Computed values

Compound; Symmetry; System; Theory; Result
monoclinic KTlSe; P2_1/m; -; hybrid DFT (HSE06); total magnetic moment per atom 0.00 μB/atom
Na3HfNbSi3O12; Cc; -; DD-r2SCANH with spin-orbit coupling; calculated VBM–CBM gap 6.47 eV
tetragonal Cu2InBS4; I-4; -; perturbation theory (r2SCAN); ε_inf specified in the AMSET settings 7.7
VNi2P3; Pmc21; (120) surface, no spin; DFT (r2SCAN); surface energy γ 1.16 J/m^2
cubic Hg3BeSe4; P-43m; -; G₀W₀@r2SCAN (with r2SCAN's spin-orbit coupling added); "calculated G0W0+SOC direct band gap 0.76 eV; calculated energy difference between the lowest direct and fundamental quasiparticle gaps (G₀W₀ including spin–orbit coupling) 0.00 eV"
monoclinic Fe8Al2Si; C2/m; -; DFT (r2SCAN); atomic volume 12.0 Å^3/atom
rhombohedral Mg4Pt2Cd; R-3m; -; DFT (r2SCAN); "shear modulus 34 GPa; Young's modulus E 90 GPa"
kesterite AgCuZnSnSe4; -; -; r2SCAN+rVV10; bulk modulus B0 62 GPa
scheelite-type LiGdMo2O8(100) surface; I-4; -; r2SCAN+U; surface energy γ 0.85 J/m^2
rhombohedral Ni4Be3Si(11-20) surface; R-3m; no spin; DFT (r2SCAN); surface energy γ 2.05 J/m^2
L21 Fe2VSi; -; element: Fe; r2SCAN, contact part; Fermi-contact part of the iron hyperfine field (HFF) 0.80 T
monoclinic Hg3SeS2; Cc; -; vdW-DF-cx; "ρ 7.68 g/cm^3; formation energy ΔEcp relative to the most competing phases 27 meV per atom; density of states at the Fermi level 0.01 per eV per atom"